LAK on r2SCAN geometries predicts that an O atom (bonded to 2 Ga and 1 Zn; 3.52 Å from the defect) at interstitial H (charge +1; as a hydroxyl; nearest metals Ga at 2.4 Å, Ga at 2.5 Å, Ga at 2.5 Å, Ga at 2.6 Å and Zn at 2.8 Å) in InGaZnO<sub>4</sub> (amorphous, low density, 5.24 g/cm³) (remark: such values missed their lab check; a learned potential made the glass) has a quadrupole coupling C_Q of ¹⁷O of 3.71 MHz.